With r2SCAN-D4/SMD//B3LYP-D4 with no outer waters, we obtain for the aqueous conversion of [Mg(C2H4O7P2)(H2O)4]²⁻ (octahedral, singlet, ligand bound by 2 phosphoryl O, protonated at alcohol O) to [Mg(C2H5O7P2)(OH)(H2O)]²⁻ (tetrahedral, singlet, ligand bound by 2 phosphoryl O, protonated at alcohol O and phosphoryl O) (balanced by liquid water; ligand, in any protonation state: 1-hydroxyethane-1,1-diphosphonate) (remark: not checked against measurements) a ΔG⦵ at 25 °C of 31.7 kJ mol⁻¹.
Calculations on Me2NNH2 adsorbed on bare Cu(111) (coverage 1.14 per nm², intact) with r2SCAN+rVV10 yield a shortest bond length between an N atom of the adsorbate and an Cu atom of the surface of 2.13 angstrom, a largest N-N bond length change upon adsorption of 0.036 angstrom and a largest change in C-N bond length on adsorption of 0.016 angstrom.
Calculations on the oxidation of the Si-Si bond in the SiGe cluster model Si(GeH₃)₂(OH)-SiH₃ by aqueous H₂O₂ (3 further explicit waters, etchant at 1 mol/L, multistep oxidation) with ωB97M-V/C-PCM//B3LYP-D4 (remark: this method missed its lab check; in ωB97M-V/SMD it lies below a neighboring minimum, so is no barrier from that side) yield a Gibbs free energy of the first transition state (Si-O bond formation and H transfer) relative to the separated reactants at 25 °C of 72.1 kJ mol⁻¹.
With harmonic transition-state theory on r2SCAN+rVV10//rev-vdW-DF2, we obtain for Al(C₂H₅)₃* → Al(C₂H₅)₂* + C₂H₅* on acac-precovered, Al-terminated θ-CuAl₂(001) (2.2 acac/nm²) (1.83 nm² cell, acac: acetylacetonate) (remark: the same calculation in rev-vdW-DF2 missed its lab check on clean surfaces' barriers; the layer has a lower arrangement that the search missed; the surface itself rearranges; the layer rearranges into a higher form than its reference, and a lower one may exist; only an estimate, as no saddle converged; may be too fast, as any rise to the separated fragments isn't counted) a log10 of the reactive sticking coefficient at 300 °C, neglecting site blocking by the layer of -4.1.
Calculations on hydrogen interstitial defect in amorphous In-Ga-Zn oxide of metal composition In:Ga:Zn = 5:1:3 (168-atom sample no. 5) with r2SCAN + transition-state theory (remark: a learned potential made the glass; not checked against measurements) yield a kinetic isotope effect for diffusion, D_H/D_D, at 100 °C of 3.0, a kinetic isotope effect for diffusion, D_H/D_D, at 200 °C of 2.2, a kinetic isotope effect for diffusion, D_H/D_D, at 300 °C of 1.9 and a kinetic isotope effect for diffusion, D_H/D_D, at 400 °C of 1.7.
With transition-state theory on optB88-vdW//r2SCAN+rVV10, we obtain for the reaction aniline → NHPh* + H* (by N-H scission) on hydroxylated monoclinic ZrO2(-111), with 4.5 bridging OH per nm² (1.33 nm² cell, gas at 10 Pa) (remark: r2SCAN+rVV10 missed its lab check on sticking probabilities; includes a rearrangement of the surface; the product can fall back, so it assumes a further step that takes 1 s; with estimated vibrations) a log₁₀ of the net reaction rate per surface site (s⁻¹) at 150 °C, side reactions ignored of -9.9, a log₁₀ of the net reaction rate per surface site (s⁻¹) at 250 °C, side reactions ignored of -8.1, a log₁₀ of the net reaction rate per surface site (s⁻¹) at 350 °C, side reactions ignored of -7.9 and a log₁₀ of the net reaction rate per surface site (s⁻¹) at 450 °C, side reactions ignored of -8.8.
Calculations on an extra In atom in amorphous Si2N2O (charge +1, mean over cells) with r2SCAN+rVV10 on r2SCAN geometries (remark: not checked against measurements; a learned potential made the glass; a lower path may be missing) yield an energy barrier to migrate 10 Å from the most stable site of 4.45 eV.
With r²SCAN, we obtain for the V_W–V_W center in 2H-tungsten(IV) selenide (P6₃/mmc) (2H polytype, at the measured lattice, charge 0) a QTAIM charge of a single Se atom 0.7 Å away from the defect centre of -0.12 e, a QTAIM charge of a single Se atom 2.0 Å away from the defect centre of -0.11 e, a QTAIM charge of a single W atom 2.6 Å away from the defect centre of 1.13 e, a QTAIM charge of a single Se atom 3.0 Å away from the defect centre of -0.52 e, a QTAIM charge of a single Se atom 3.1 Å away from the defect centre of -0.48 e and a QTAIM charge of a single Se atom 3.3 Å away from the defect centre of -0.40 e.
With r2SCAN-D4//ωB97X-D3(BJ), we obtain for the gas-phase reaction CoCp(CO) + Si(OH)2(OSiH3)2 → CoH(OSi(OH)(OSiH3)2)Cp(CO) (second reactant: a molecular model of a geminal silanol; surface modeled: silica) (remark: not checked against measurements) a reaction enthalpy ΔH_r (298 K) of -30.9 kJ mol⁻¹.
With r2SCAN+rVV10, we obtain for a Nᵢ center in α-germanium(II) selenide (Pnma) a Bader charge on N for defect charge state q = +1 of -1.29 e, a Bader charge on N for defect charge state q = -1 of -1.39 e and a Bader charge on N for defect charge state q = -3 of -1.59 e.
With HSE06 ΔSCF on r2SCAN+rVV10 geometries, we obtain for an F atom (no bond to the surface; accepting 3 H bonds from N) of reacted HF (split into F (with no bond to the surface) and H (on N)) on AlN(101̄0) with one NH₂ adsorbed at each top-layer Al site and one H at each top-layer N site (coverage 1.08 per nm²) (remark: its lab check passed, but had no case like this; other products may be lower) a F 1s core-level binding energy (CLBE, from the surface's pre-adsorption vacuum level, aligned to one measured peak) of 686.66 eV.
With PBEsol + Boltzmann transport with a constant relaxation time, we obtain for cobalt palladium phosphide (CoPdP) (P4/nmm) (r2SCAN structure) (remark: the same calculation in r2SCAN missed its lab check on Hall coefficients for a constant mean free path; the mean Hall coefficient's sign depends on the scattering that is assumed) an ordinary low-field Hall coefficient R_H for B ∥ a at 295 K (negative for electrons) of 7.12 ×10⁻¹⁰ m³/C, a low-field ordinary Hall coeff. (295 K, B ∥ c, n-type negative) of -1.42 ×10⁻¹⁰ m³/C and a direction-averaged ordinary low-field Hall coefficient R_H at 295 K (negative for electrons) of 4.27 ×10⁻¹⁰ m³/C.
With transition-state theory with Eckart tunneling on PBE0-D3(BJ)//ωB97X-D3(BJ), we obtain for the gas-phase reaction MoCp2 + SiH3OH → MoH(OSiH3)Cp2 (second reactant: a molecular model of a lone silanol, in its smallest model; surface modeled: silica) (remark: not checked against measurements; needs a change of spin, so may be far slower) a singlet-channel log₁₀[k_∞(100 °C)/(cm³ molecule⁻¹ s⁻¹)] of -20.2, a singlet-channel log₁₀[k_∞(200 °C)/(cm³ molecule⁻¹ s⁻¹)] of -19.3, a singlet-channel log₁₀[k_∞(300 °C)/(cm³ molecule⁻¹ s⁻¹)] of -18.6 and a singlet-channel log₁₀[k_∞(400 °C)/(cm³ molecule⁻¹ s⁻¹)] of -18.1.
With LAK on r2SCAN geometries, we obtain for an O atom (bonded to 3 In; to 3 In and 1 Zn without the defect; 3.18 Å from the defect) at interstitial H (charge -1; as a hydroxyl; nearest metals Ga at 2.5 Å, In at 2.7 Å, Zn at 3.0 Å, In at 3.4 Å and In at 3.5 Å) in a-InGaZnO₄ model prepared by cooling at 270 K/ps (remark: such values missed their lab check; a learned potential made the glass; it may ionize in a larger cell; metals trap two of the electrons, and in HSE06 such forms are almost never as stable as charge +1) a ¹⁷O quadrupolar coupling constant C_Q of 3.04 MHz.
With RPBE, we obtain for interstitial O at the Σ3 (111)[1-10] symmetric tilt grain boundary in CsCl-type IrAl (one solute atom per 0.62 nm²) (remark: not checked against measurements) a segregation energy for the energetically preferred site, interstitial solute in bulk IrAl as reference (negative = stable segregation) of -2.23 eV.
With a collision-limit estimate on r2SCAN-D4//PBE0-D3(BJ), we obtain for the gas-phase reaction V(NHtBu)4 → V(NHtBu)3 + NHtBu (remark: not checked against measurements) an upper bound on log10(k∞/s⁻¹) at 200 °C of -13.1, an upper bound on log10(k∞/s⁻¹) at 300 °C of -7.1 and an upper bound on log10(k∞/s⁻¹) at 400 °C of -2.9.
Calculations on MoCl5 adsorbed on a full inhibitor layer of (dimethylamino)trimethylsilane (bound by SiMe3(NMe2) + H* → SiC3H9* + C2H7N; 2.0 per nm²), less one molecule per cell, on β-Si₃N₄(0001) with surface group densities of 6.0 nm⁻² (OH) and 6.0 nm⁻² (NH) (1.50 nm² cell) with rev-vdW-DF2//r2SCAN+rVV10 (remark: not checked against measurements; the slab has a lower form) yield a ΔE_ads for the molecularly adsorbed state (negative = stable) of -1.15 eV.
With r²SCAN, we obtain for a Bi_In center in c-diindium trioxide (on the In site with 6 O neighbours at a mean 2.19 Å, net spin 0 μB at charge +2 and 1 μB at charge +1, in a metastable form at charge +2) (remark: from an extrapolated curve; such values missed their lab check) a relaxation energy in charge state +1, from the equilibrium geometry of charge state +2 of 0.72 eV and an electron–phonon coupling strength (Huang–Rhys factor) in charge state +1, from the geometry of charge state +2 of 14.
With HSE06 on r2SCAN geometries, we obtain for an O atom (bonded to 1 In and 2 Ga at 1.83 to 2.15 Å) in amorphous In-Ga oxide (In:Ga = 1:1) (defect-free, quenched sample 1) (remark: such values missed their lab check; a learned potential made the glass) a ¹⁷O quadrupolar coupling constant C_Q of 5.79 MHz.
With HSE, we obtain for Na on Ga's site in wurtzite GaN (P63mc) (charge 0, spin 1, about Cs symmetry, nucleus: Ga with 4 N at 1.87 to 1.98 Å, 3.96 Å from the atom with the most spin) (remark: the isotropic part lacks core polarization) a ⁶⁹Ga A-tensor eigenvalue of least magnitude of -6.58 MHz, a ⁶⁹Ga principal hyperfine coupling constant (second largest in magnitude) of -6.99 MHz and a largest-magnitude principal value of the ⁶⁹Ga hyperfine tensor of -7.02 MHz.
With r²SCAN, we obtain for a Sb_Al center in alpha-aluminum(III) oxide (R3̄c) (net spin 1 μB at charge -1 and 0 μB at charge -2) (remark: such energies were too low in their lab check) a vertical photoionization energy for electron emission from charge state -2 of 2.43 eV and a vertical photoluminescence energy for hole capture at charge -2 of 4.72 eV.
With r²SCAN, we obtain for an O atom (bonded to 2 In and 1 Ga; to 2 In and 2 Ga without the defect; 1.59 Å from the defect) at interstitial H (charge +1; as a hydroxyl; nearest metals Ga at 2.4 Å, Ga at 2.5 Å, In at 2.6 Å, In at 2.9 Å and In at 3.1 Å) in amorphous indium-gallium oxide (1:2 In:Ga) (remark: such values missed their lab check; a learned potential made the glass; the sign means little, as η is near 1) a ¹⁷O quadrupolar coupling constant C_Q of -3.55 MHz and a quadrupolar asymmetry parameter η_Q of 0.95.
With LAK on r2SCAN geometries, we obtain for an O atom (bonded to 2 Ga and 2 Zn at 1.87 to 2.15 Å) in amorphous mixed oxide of indium, gallium and zinc in the atomic proportions 1:2:1 (defect-free, quenched sample 4) (remark: such values missed their lab check; a learned potential made the glass) a ¹⁷O quadrupolar coupling constant C_Q of -3.66 MHz.
Calculations on scission of chemisorbed SiF₂I₂ into adsorbed SiF₂I and adsorbed I on CsCl-type RuSi(110) with Ru/Si termination with r2SCAN+rVV10//rev-vdW-DF2 (remark: not checked against measurements; an adsorbed state has a lower form, perhaps behind a barrier) yield a reaction energy relative to isolated adsorbed species, without coadsorbate interactions of -1.94 eV.